Computed values

Sr2MnN3 (Cmce) by r2SCAN → largest local spin moment inside an integration sphere 1.27 μB, stabilization energy of the best altermagnetic state over the best competing magnetic state -4.5 meV per magnetic atom
sodium manganese pyrophosphate (P-1) by r²SCAN+U → largest local spin moment inside an integration sphere 4.25 μB
PuTlO4 (P21/c) by r²SCAN+U → largest local spin moment inside an integration sphere 1.00 μB, average spin splitting in the highest 1 eV of occupied states 0.032 eV, avg. spin splitting (CBM to CBM + 1 eV) 0.024 eV, stabilization energy of the best altermagnetic state over the best competing magnetic state -0.2 meV per magnetic atom
NbCr2Si6 (C222) by r2SCAN → largest local spin moment inside an integration sphere 0.68 μB
Ir3ZnBa4O12 (R-3m) by r2SCAN → largest local spin moment inside an integration sphere 0.66 μB
Pu2NiRbSe4 (Cmcm) by r²SCAN+rVV10 → largest local spin moment inside an integration sphere 4.82 μB
Pu2BiK3O9 (C2) by r²SCAN+U → largest local spin moment inside an integration sphere 1.94 μB, average spin splitting in the highest 1 eV of occupied states 0.057 eV, avg. spin splitting (CBM to CBM + 1 eV) 0.024 eV, stabilization energy of the best altermagnetic state over the best competing magnetic state 0.2 meV per magnetic atom
iron pyroborate (P1) by r²SCAN+U → largest local spin moment inside an integration sphere 3.45 μB
MnCd4Te5 (I-4) by r²SCAN+rVV10 → largest local spin moment inside an integration sphere 4.37 μB
GdCmZr2O7 (Imma) by r2SCAN → largest local spin moment inside an integration sphere 6.85 μB, average spin splitting in the highest 1 eV of occupied states 0.036 eV, avg. spin splitting (CBM to CBM + 1 eV) 0.016 eV, stabilization energy of the best altermagnetic state over the best competing magnetic state -0.1 meV per magnetic atom
FeCr2B2 (Immm) by r2SCAN → largest local spin moment inside an integration sphere 1.31 μB
BaCrAs2O8 (C2/m) by r²SCAN+U → largest local spin moment inside an integration sphere 1.73 μB